At the r2SCAN level, monoclinic iron palladium arsenide (Fe₃PdAs₄) (space group P2₁/m, no. 11) shows a ρ of 8.01 g/cc, a formation energy ΔEcp relative to the most competing phases of 52 meV per atom, a cohesion energy of 3.83 eV per atom and a total density of states (TDOS) at EF of 0.29 per eV per atom.